DFT results

At the r2SCAN+rVV10 level, zinc blende AlN with C on 2.08% of the anion sites and O on 2.08% of the anion sites (supercell of Al48CN46O, σ_ij = 0 for all components) shows an effective coordination number around O of 4.0 and a mean bond length at O sites of 1.953 Å.